Computed values

GGA-PBE predicts that rhombohedral Sn₂CGe (R3m, #160) has a formation energy of 0.38 eV per atom.
HSE06@PBE gives InGaO3 (Cm) (+3% uniaxial strain along [010], other dimensions held) a calculated band gap of 2.61 eV. In the lab, unstrained InGaO3 (β-Ga2O3 type, C2/m) shows a band gap of 3.3 eV (approximate).